Computed values

formula  symmetry  system  functional  remark  result
TaN  P-62m  V migration by the vacancy mechanism, on Ta's site, paired with a vacancy of Ta  RPBE on r²SCAN geometries  the same calculation in r2SCAN missed its lab check; may not be converged with the cell's size  Q at fixed vacancy concentration 3.78 eV
WF6 on F-terminated TiN(111), with a full F layer occupying the next N layer's sites  -  associative (non-dissociative) adsorption at 1.08 nm⁻²  r²SCAN+rVV10  not checked against measurements; an idealized termination  Ead (negative values indicate attraction to the surface) -0.44 eV
S-substituted polar orthorhombic HfO2 (Pca2_1) with S on 6.25% of the anion sites  -  mechanically free, Hf32O60S4 cell, lowest of the unconstrained pathways found for reversing the polarization of 32 formula units  r²SCAN+rVV10  -  transition-state cell volume normalized per cation site 34.27 Å³; computed Eg (at the transition state) 3.3 eV
cubic gallium arsenide  #216  O substituting for As at the As core of an intrinsic (vacancy-type) Frank partial, Burgers vector b = 1/3⟨111⟩, dislocation line ∥ ⟨110⟩, stacking fault plane (111), most stable core found, defect spacing along the line 16.0 Å  HSE06 on r²SCAN geometries  not checked against measurements; includes the potential of a charged line, which depends on the cell  (+3/+2) transition level above the bulk valence band maximum for the defect at the dislocation core 0.38 eV; (+2/+1) transition level above the bulk valence band maximum for the defect at the dislocation core 0.45 eV; (+1/-1) transition level above the bulk valence band maximum for the defect at the dislocation core 0.90 eV
amorphous In-Zn oxide (In:Zn = 1:1)  -  In atom (bonded to 6 O at 2.12 to 2.55 Å), defect-free, quenched sample 5  LAK on r²SCAN geometries  such values missed their lab check, which had only other elements; a learned potential made the glass  ¹¹⁵In quadrupole coupling C_Q (eQV_zz/h) 98 MHz
CH3CH(CH2)CH3 group transfer from adsorbed Al(CH3CH(CH2)CH3)(CH2CHCH2) to the Al-terminated NiAl(100) surface leaving adsorbed Al(CH2CHCH2)  -  -  harmonic transition-state theory on rev-vdW-DF2  this method missed its lab check on barriers  log10 of the forward rate constant in s⁻¹ at 200 °C 2.1; log10 of the forward rate constant in s⁻¹ at 300 °C 3.9; log10 of the forward rate constant in s⁻¹ at 400 °C 5.1; log10 of the site-normalized backward rate constant in s⁻¹ at unit coverages, 300 °C 1.7
Sn–O bond cleavage in Sn(CH3)(OH)2-OSn(OH)2CH3 (tin-oxo photoresist cluster model) by HBr in aqueous solution  -  via initial addition of the incoming ligand to the metal, 1 M etchant as a preformed complex, 3 added explicit waters  r²SCAN-D4/SMD//B3LYP-D4  this method missed its lab check; includes the metal's uptake of water; the metal may hold too few waters; forms with a further bridge, which can be much lower, were left out  Gibbs energy change ΔG for forming the prereaction complex from the separated reactants at 25 °C -45.2 kJ mol⁻¹; ΔG‡(TS1) vs. separated reactants (Sn–Br formation, 25 °C) -36.3 kJ mol⁻¹; free energy of the second transition state (Sn–O bond breaking) relative to the isolated reactants at 25 °C -43.9 kJ mol⁻¹; ΔG(separated reactants → product complex) at 25 °C -53.4 kJ mol⁻¹
indium zinc oxide (amorphous, 5 In per 1 Zn)  -  O atom (bonded to 2 In and 2 Zn at 1.97 to 2.22 Å), defect-free, melt-quenched sample 4  r²SCAN with semicore states  such values missed their lab check; a learned potential made the glass  ¹⁷O NMR quadrupolar coupling parameter C_Q 3.10 MHz